First-principles data

compound & case & functional & remark & result \\
\hline
bare Cu2O(111) & surface Cu atom (bonded to O, and to O of the adsorbate; 0.5 Å below the adsorbate-free surface's top heavy atom; one of 2 alike) beside reacted 2,2,6,6-tetramethyl-3,5-heptanedione (enol) (split into C11H19O2 (on Cu) and H (on O)), coverage 0.81 per nm² & HSE06 ΔSCF on r2SCAN+rVV10 geometries & its lab check passed, but had no case like this; another termination may be more stable; the surface is metastable, as it has a lower form; includes a rearrangement of the slab; its calibration, in a metal, may not carry over; other products may be lower; less sure for a transition metal in a compound & core-level Cu 2p3/2 binding energy (from the vacuum level of the adsorbate-free surface, calibrated to one measured line) 937.69 eV \\
clean (111) surface of copper & surface Cu atom (bonded to 9 Cu, and to W of the adsorbate; 0.1 Å below the adsorbate-free surface's top heavy atom; one of 2 alike) beside the adsorbed product of the step W(CO)5* → W(CO)4* + CO* (earlier: W(CO)6 dissociates at its bond to CO), θ = 1.14 nm⁻² & r2SCAN ΔSCF on r2SCAN+rVV10 geometries & its lab check passed, but had no case like this; the product may have lower forms & core-level Cu 2p3/2 binding energy (from the Fermi level, calibrated to one measured line) 932.71 eV; core-level Cu 2p3/2 binding-energy shift (relative to the substrate's own line) -0.09 eV; initial-state part of the Cu 2p3/2 shift (relative to the substrate's own line) -0.12 eV; final-state (screening) part of the Cu 2p3/2 shift (relative to the substrate's own line) 0.03 eV \\